First-principles data

tetragonal LiBSe2 [I-42d, #122]; RPA@r2SCAN; E_f -0.71 eV/atom
orthorhombic ZnGaNO [Pca21, #29], +1.5% uniaxial strain along [100]; PET-OMat-S (machine-learned potential); volume 12.2 Å^3/atom